orthorhombic CoTe₂(010) surface
functional: r2SCAN+D4
surface energy σ: 0.61 J/m²

CaCoCrVSe₆ in P1, #1
functional: DFT-r2SCAN
formation energy per atom: -0.94 eV atom⁻¹

VWNi₂ in I4̄m2, #119
functional: DFT-r2SCAN
mean atomic volume: 12.7 Å³/atom

Ca5P3 in C2/m, (130) surface
functional: DFT-r2SCAN
work function: 2.68 eV

Bi2SiTe5 in C2/m
functional: r2SCAN+rVV10
calculated Eg: 0.00 eV

Mn₂(CN₂)S₂(001) surface in C2/m, #12
functional: r2SCAN+rVV10
ionization potential (IP): 6.29 eV

HoOBr in P4/nmm, #129
functional: DFT-HSE06
remark: 4f levels left out
calculated Eg (direct): 5.59 eV

Ag₂MnCO₂F₆(110) surface in C2/m, #12
functional: DFT-r2SCAN
remark: may be polar
surface energy σ: 0.46 J/m²

Sr5PtC2S2 in Cm
functional: DFT-r2SCAN
ρ: 4.19 g/cm³
ΔE vs. competing phases: 115 meV/atom
cohesive energy per atom: 4.71 eV atom⁻¹
density of states at the Fermi energy: 0.07 per eV per atom

Sm₂CrNiSi₄ in Pmmn, #59
functional: DFT-r2SCAN
shear modulus: 74 GPa
Young's modulus: 181 GPa

LaTa₂NbN₆ in P1̄, #2
functional: DFT-r2SCAN
mean atomic volume: 14.1 Å³/atom

CsSrI₃ in Pnma, #62
functional: DFT-r2SCAN
formation energy per atom: -1.92 eV atom⁻¹

Pt2HfAl in Fm-3m
functional: DFT-r2SCAN
magnetic moment per atom: 0.00 Bohr magnetons per atom

antiferroelectric PbZrO₃
functional: r2SCANh
calculated Eg (direct): 3.93 eV
ρ: 8.04 g/cm³
ΔE vs. competing phases: 40 meV/atom
measured: density 8.3 g/cm³

Co₂PtS₃ in I4/mmm, #139
functional: r2SCAN+rVV10
formation energy per atom: -0.29 eV atom⁻¹

CsMn₄AsS₃ in P4₂/m, #84
functional: DFT-HSE06
calculated Eg (direct): 2.53 eV
ρ: 3.92 g/cm³
ΔE vs. competing phases: 45 meV/atom